DFT-PBEsol run on FeSbAs [Pmn21], (100) surface, 6.0 Å film (remark: doubtful) finished: density of states within about 0.2 eV of the Fermi energy = 0.903 states/eV per atom
rVV10 run on L10 NiFe (110) surface, 10.5 Å slab finished: density of states within about 0.2 eV of the Fermi energy = 0.916 states/eV per atom, spin polarization near the Fermi level = -47.59 %, max. atomic spin moment m_s = 2.873 μ_B
DFT-PBE run on Ru finished: density of states within about 0.2 eV of the Fermi energy = 0.811 states/eV per atom, average v_F = 6.702 10⁵ m/s
DFT-PBE run on cubic Cd [Fm-3m] finished: density of states within about 0.2 eV of the Fermi energy = 0.349 states/eV per atom, average v_F = 14.96 10⁵ m/s
DFT-PBEsol run on CaNi2Si [P63/mmc], (10-10) surface, 10.3 Å film finished: density of states within about 0.2 eV of the Fermi energy = 0.551 states/eV per atom
DFT-PBEsol run on ordered Ta0.8Nb0.2C, film with its surfaces parallel to the (100) planes, ~9 Å thick ({211} of the parent cubic lattice), outermost Ta replaced by W finished: density of states within about 0.2 eV of the Fermi energy = 0.409 states/eV per atom
DFT-PBE run on rhombohedral Ga3Ge2 (10-11) surface [R-3m], 5.3 Å slab (remark: doubtful) finished: density of states within about 0.2 eV of the Fermi energy = 0.512 states/eV per atom
DFT-PBEsol run on CoCuSi2 [Pmc21], (010) surface, 11.3 Å film finished: density of states within about 0.2 eV of the Fermi energy = 0.474 states/eV per atom
RPBE run on CuPt-ordered GaAs0.5Sb0.5 (remark: doubtful) finished: density of states within about 0.2 eV of the Fermi energy = 0.019 states/eV per atom
DFT-r2SCAN run on rhombohedral Hf3ZrCN3 (11-20) surface [R3m], 4.9 Å slab finished: density of states within about 0.2 eV of the Fermi energy = 0.506 states/eV per atom
DFT-PBEsol run on orthorhombic Fe2CoNi [Pmmm] finished: density of states within about 0.2 eV of the Fermi energy = 1.104 states/eV per atom, average v_F = 2.793 10⁵ m/s, spin polarization near the Fermi level = -36.24 %, modulus of rigidity (Hill average) = 76.08 GPa, VRH Young's modulus = 201.1 GPa, max. atomic spin moment m_s = 2.467 μ_B
AM05 run on CrCTe [Pmn21], (100) surface, 5.1 Å film finished: density of states within about 0.2 eV of the Fermi energy = 0.388 states/eV per atom, spin polarization near the Fermi level = 63.68 %, max. atomic spin moment m_s = 2.356 μ_B